DFT results

## Be₃Ga₇AlI₁₆ (beryllium gallium aluminum iodide) (P1), gap: HSE06, wavelength: 589, thickness: 500
r2SCAN+rVV10 with independent particles and HSE06's gap, where absorption reaches 1 per μm results
photon energy at which the absorption coefficient reaches 1 μm⁻¹: 3.07 eV